Simulation summary

1. β-Si3N4 (P63/m), H on N's site, 2c (on the threefold axis) N site, charge +2, no free-carrier scattering, 1e20 defects/cm³, averaged over directions: HSE06 (partly with r2SCAN force constants) + T-matrix and Boltzmann transport (remark: the same calculation in r2SCAN missed its lab check on dopants that give free carriers; the defect's scattering is probably a little low; this method makes the pure crystal's conductivity far too high; rough, as a distortion around the defect is nearly unstable) κ_lat at 300 K with boundary scattering (L = 20 nm) 18.4 W/m-K, κ_lat at 300 K with boundary scattering (L = 100 nm) 35.7 W/m-K, κ_lat at 300 K with boundary scattering (L = 1000 nm) 60.2 W/m-K